Simulation summary

Calculations on Ir(i) in α-gallium nitride (charge +2, spin 1/2, about Cs symmetry, nucleus: Ga with 3 N at 1.86 to 2.08 Å and 1 Ir at 2.33 Å, 2.33 Å from the atom with the most spin, mean of 2 alike) with HSE06 hybrid DFT (remark: this charge is never the stable one; the isotropic part lacks core polarization) yield an isotropic ⁶⁹Ga hyperfine coupling a of -14.7 MHz and an axial ⁶⁹Ga hyperfine coupling b (A∥ = a + 2b) of 1.79 MHz.